optB88-vdW//rev-vdW-DF2 run on chlorine transfer from adsorbed MoCl₃ to the Si-terminated (101̄1) surface of hexagonal MoSi₂ to form adsorbed MoCl₂ (remark: the same calculation in rev-vdW-DF2 missed its lab check; the surface itself rearranges; no saddle, as the path falls straight to the products) finished: energy of the proposed path's top above the adsorbed reactant = 0.30 eV
r2SCAN run on a-InZnO (In:Zn = 1:2), metal with the most spin at an O vacancy (charge +1) (remark: not checked against measurements; a learned potential made the glass; this method's Ga and In couplings were 30 to 70% too small in two measured radicals; the isotropic part lacks core polarization; such forms are almost never the stable ones; most sites may ionize in a larger cell; some sites aren't minima in HSE06) finished: isotropic ¹¹⁵In hyperfine coupling (mean over 12 sites where that is In) = 2179 MHz, isotropic ¹¹⁵In hyperfine coupling (lowest of 12 sites where that is In) = 1160 MHz, isotropic ¹¹⁵In hyperfine coupling (highest of 12 sites where that is In) = 3582 MHz, scatter (1σ) of the isotropic ¹¹⁵In hyperfine coupling (over 12 sites where that is In) = 638 MHz
rev-vdW-DF2 run on Pt(CH2CHCH) adsorbed on Pt(111) finished: net Bader charge on the adsorbate = 0.09 e, work function change on adsorption (one adsorbate per 1.29 nm²) = -0.72 eV, highest harmonic wavenumber of the adsorbate = 3048 cm-1
optB88-vdW//r²SCAN+rVV10 run on clean Ru(0001), reaction RuCpEt(CO)2 → Ru(C5H5)Et(CO)* + CO* (RuCpEt(CO)2 = dicarbonyl(cyclopentadienyl)(ethyl)ruthenium) at a full inhibitor layer of (dimethylamino)trimethylsilane (bound by SiMe3(NMe2) → SiC5H14N* + ½ H2; 1.9 per nm²), 1.57 nm² supercell (remark: not checked against measurements; the inhibitors move aside, over an unknown barrier) finished: reaction energy (from the separated reactants to the adsorbed products) = -2.17 eV
HSE06 run on monoclinic As2Se3 in P21/c, Sb on Se's site, on the 4e site with 2 As neighbours at a mean 2.45 Å (remark: not checked against measurements) finished: transition level above valence band (+1/0) = 0.56 eV, transition level below conduction band (+1/0) = 1.50 eV, transition level above valence band (0/-1) = 1.08 eV, transition level below conduction band (0/-1) = 0.98 eV
DD-PBE0 on HSE06 geometries run on zircon-type HfSiO₄, N(O), charge +2, spin 1/2, about C1 symmetry, nucleus: Si with 3 O at 1.59 to 1.60 Å and 1 N at 1.84 Å, 1.84 Å from the atom with the most spin (remark: a lower, rearranged state exists; the isotropic part lacks core polarization) finished: isotropic ²⁹Si hyperfine coupling a = 22.6 MHz, axial ²⁹Si hyperfine coupling b (A∥ = a + 2b) = 0.14 MHz
ωB97M-V/SMD//B3LYP-D4 with no outer waters run on aqueous conversion of [VO2(C4H4O6)(H2O)]⁻ (distorted trigonal bipyramidal, singlet, ligand bound by 1 alcohol O and 1 carboxyl O, protonated at alcohol O and carboxyl O) to [VO(C4H3O6)(OH)(H2O)]⁻ (octahedral, singlet, ligand bound by 1 alcohol O and 2 carboxyl O, protonated at alcohol O), balanced by liquid water; ligand, in any protonation state: L-tartrate (remark: not checked against measurements) finished: standard Gibbs energy change at 25 °C = 12.4 kJ/mol
PBEsol run on Ti-doped t-ZrO₂ (P42/nmc, 6.25% Ti on cation sites), no applied stress, one SQS realization with cell contents Zr₃₀Ti₂O₆₄ (remark: the same calculation in r2SCAN+rVV10 missed its lab check; the cell is held, and may deform if free) finished: mean static permittivity (at fixed strain) = 55.2, lowest principal static permittivity (at fixed strain) = 20.4, middle principal static permittivity (at fixed strain) = 68.1, highest principal static permittivity (at fixed strain) = 77.0
r²SCAN+rVV10 run on amorphous Si2N2O with 1.7 NH2, 3.4 OH and 3.4 NH per nm², etch step (*NH)(*O)SiF2 + H2O(g) → (*NH)SiF2(OH) + *OH (H2O breaking the Si-O back bond; once the site has reacted with 1 HF), at the Si that starts bonded to F at 1.58, F at 1.60, O at 1.62 and N at 1.68 Å, whose 1.62 Å bond breaks, 1.18 nm² cell (remark: its edge-sharing tetrahedra may be unusually reactive; one patch of a glass that a learned potential made; one site of one small amorphous model; the surface is metastable, as it has a lower form) finished: length of the new Si-O bond in the product = 1.61 Å, length of the new O-H bond in the product = 0.97 Å
PBEsol run on Mg-doped tetragonal (P42/nmc) Hf₀.₅Zr₀.₅O₂ with Mg on 3.12% of cation sites and compensating vacancies on 1.56% of O sites, lattice-matched to the polar phase's (001) plane under -2% biaxial strain, own minimum-energy orientation, cation disorder from a single Zr₁₆Hf₁₅MgO₆₃ SQS (remark: the same calculation in r2SCAN+rVV10 missed its lab check) finished: energy relative to the polar Pca21 film = 27.1 meV per formula unit
harmonic transition-state theory on RPBE//rev-vdW-DF2 run on surface reaction Mo(N(CH₃)₂)_ads → Mo_ads + N(CH₃)₂_ads on Mo(321) finished: log10 of the forward rate constant in s⁻¹ (200 °C) = 8.3, log10 of the forward rate constant in s⁻¹ (300 °C) = 9.0, log10 of the forward rate constant in s⁻¹ (400 °C) = 9.6, log10 of the backward rate constant in s⁻¹ (300 °C, per site at unit coverages) = 5.8
HSE06-D3//r²SCAN+rVV10 run on F* on clean rutile SnO₂(110), 0.78/nm² coverage (remark: not checked against measurements; the program warned about an electronic state; the gap nearly closes, so it's sensitive to the cell and method; depends on the slab's thickness) finished: adsorption energy (negative if bound) = -1.99 eV, adsorption energy (against half a free F2 molecule) = -1.21 eV